* initially bare monoclinic ZrO2(-111), after replacing 3.0 O per nm² by 2 Br each, 1.33 nm² cell: r2SCAN+rVV10 (remark: from a provisional projection) arithmetic mean of the Br-Zr ICOHP over added Br atoms bonded to 2 Zr -2.66 eV, average covalent bond order ICOBI between Br and Zr for newly added Br bonded to 2 Zr 0.48